DFT results

1. tetragonal TiNb2Ge2 (space group P4/mbm, no. 127): PET-OMat-S (machine-learned potential) lowest ω_opt(Γ) (< 0 if imaginary) 107.8 cm⁻¹
2. monoclinic yttrium arsenate (space group P21/c, no. 14): GGA-PBEsol lowest ω_opt(Γ) (< 0 if imaginary) -61.84 cm⁻¹, average electronic part of the relative permittivity 4.923, directionally averaged long-wavelength refractive index 2.219
3. rhombohedral Mo2CrMn3 (space group R-3m, no. 166): r²SCAN lowest ω_opt(Γ) (< 0 if imaginary) 136.1 cm⁻¹
4. monoclinic SbGaS2Se (space group Cm, no. 8): GGA-PBEsol lowest ω_opt(Γ) (< 0 if imaginary) 47.21 cm⁻¹
5. cubic Co7Au (space group Fm-3m, no. 225): EAM (force field) lowest ω_opt(Γ) (< 0 if imaginary) 88.52 cm⁻¹
6. V2PtAuNi8 (space group P-4m2): MACE-MPA-0 (machine-learned potential) lowest ω_opt(Γ) (< 0 if imaginary) 63.08 cm⁻¹
7. monoclinic In2SnI4 (space group C2/m, no. 12): SG4 lowest ω_opt(Γ) (< 0 if imaginary) 29.06 cm⁻¹
8. Sr2BiSbO6 (space group C2/m): GGA-PBEsol lowest ω_opt(Γ) (< 0 if imaginary) 70.08 cm⁻¹, average electronic part of the relative permittivity 5.119, directionally averaged long-wavelength refractive index 2.263
9. triclinic KPH (space group P1, no. 1): GGA-PBEsol lowest ω_opt(Γ) (< 0 if imaginary) 94.76 cm⁻¹
10. NbCu2 (space group Immm): WC lowest ω_opt(Γ) (< 0 if imaginary) 135.0 cm⁻¹
11. tetragonal AuAlGeSe4 (space group I-4, no. 82): DFT-LDA lowest ω_opt(Γ) (< 0 if imaginary) 35.88 cm⁻¹
12. Si3Sb4 (space group P-43m): GGA-PBEsol lowest ω_opt(Γ) (< 0 if imaginary) 50.74 cm⁻¹
13. Fe3As (space group P63/mmc): MACE-MPA-0 (machine-learned potential) lowest ω_opt(Γ) (< 0 if imaginary) 31.02 cm⁻¹
14. rhombohedral Sn2TaZrO6 (space group R3m, no. 160): GGA-PBEsol lowest ω_opt(Γ) (< 0 if imaginary) -55.69 cm⁻¹
15. tetragonal Pt6CdAl (space group P4/mmm, no. 123): PET-OMat-S (machine-learned potential) lowest ω_opt(Γ) (< 0 if imaginary) 65.28 cm⁻¹
16. monoclinic SrLaSn4 (space group P2/m, no. 10): MACE-MPA-0 (machine-learned potential) lowest ω_opt(Γ) (< 0 if imaginary) -27.91 cm⁻¹
17. Mn6ZnSn (space group Pm): MACE-MPA-0 (machine-learned potential) (remark: doubtful) lowest ω_opt(Γ) (< 0 if imaginary) 62.12 cm⁻¹
18. tetragonal Ta3Co2Cu (space group P4/mmm, no. 123): GGA-PBEsol lowest ω_opt(Γ) (< 0 if imaginary) 75.79 cm⁻¹
19. GdBi2O4Cl (space group P4/mmm): HSE lowest ω_opt(Γ) (< 0 if imaginary) 55.96 cm⁻¹
20. Zn3Pb2S4Se (space group I-4m2): SevenNet-l3i5+D3(BJ) (machine-learned potential) lowest ω_opt(Γ) (< 0 if imaginary) -43.64 cm⁻¹
21. triclinic C11H7AuIN (space group P-1, no. 2), at 2 gigapascals: r2SCAN+D3(BJ) lowest ω_opt(Γ) (< 0 if imaginary) 27.92 cm⁻¹
22. monoclinic C5H8F4N2O (space group C2/c, no. 15), at 0.5 gigapascals: r2SCAN+D3(BJ) lowest ω_opt(Γ) (< 0 if imaginary) 24.37 cm⁻¹
23. trigonal GaAlPSb (space group P3m1, no. 156), [0001]–[11-20] shear strain: +2.25%: GGA-PBEsol lowest ω_opt(Γ) (< 0 if imaginary) 51.43 cm⁻¹
24. orthorhombic Ca2La2CuAgO8 (space group Amm2, no. 38): MACE-MPA-0 (machine-learned potential) lowest ω_opt(Γ) (< 0 if imaginary) -141.6 cm⁻¹